First-principles data

As1 Ge1 Ir1 [P2$_1$/c]
functional: r²SCAN
net spin moment: 0.00 Bohr magnetons per atom